DFT results

Crystal	Symmetry	Case	Functional	Remark	⁶³Cu quadrupole coupling constant C$_Q$ [MHz]
α-Al$_2$O$_3$	R$\bar{3}$c	Ga-Cu pair ($\mathrm{Ga_{Al}}$–$\mathrm{Cu_{i}}$), charge 0, spin 1/2, about C3 symmetry, nucleus: Cu with 1 Ga at 2.10 Å, 6 O at 2.12 to 2.17 Å and 1 Al at 2.28 Å, part of the defect, 2.1 Å from the atom with the most spin	PBEsol on HSE06 geometries	not checked against measurements; this charge is never the stable one	-9.28